1. a-SiO2 with a surface OH coverage of 4.1 per nm², reaction [C4H6O2]H* + RuO4 → [C4H6O2]ORuO2(OH)* at a full inhibitor layer of butanoic acid (bound by nPrCOOH + OH* → C4H7O2* + H2O; 3.4 per nm²), 1.45 nm² cell, gas at 10 Pa: transition-state theory on rev-vdW-DF2//r²SCAN+rVV10 (remark: not checked against measurements; one patch of a glass that a learned potential made; the slab has a lower form; with estimated vibrations) lg(r_net / s⁻¹) per site, competing pathways excluded, T = 150 °C -5.8, lg(r_net / s⁻¹) per site, competing pathways excluded, T = 250 °C -4.5, lg(r_net / s⁻¹) per site, competing pathways excluded, T = 350 °C -4.1